First-principles data

| Formula | Symmetry | Theory | Result |
|---|---|---|---|
| RbAg3GeS4 | P21/m, monoclinic | r²SCAN+rVV10 | nearest neighbours (Ge–S) 2.18 Å; nearest neighbours (Ag–S) 2.38 Å; nearest neighbours (Rb–S) 3.34 Å |
| Hf2ZrBi | P21/m | r²SCAN | nearest neighbours (Zr–Bi) 2.98 Å; nearest neighbours (Hf–Hf) 3.01 Å |